Q: What does PBEsol+SOC give for iron disilicide (space group #139) (remark: doubtful: it includes the strain energy of another functional's geometry)?
A: The energy per atom referenced to the Cmce structure is 289.4 meV atom⁻¹.

Q: What does RPA@r2SCAN give for carbon diselenide (space group #164)?
A: The energy per atom referenced to the Cmce structure is 821.4 meV atom⁻¹.

Task: estimate the RPA@r2SCAN result for CO2 (space group Pa-3).
Answer: energy per atom referenced to the Cmce structure -9.78 meV atom⁻¹

Task: estimate the PET-OMAD-S (machine-learned potential) result for bromine (space group #139) (remark: doubtful: it includes the strain energy of another functional's geometry).
Answer: energy per atom referenced to the Cmce structure 118.3 meV atom⁻¹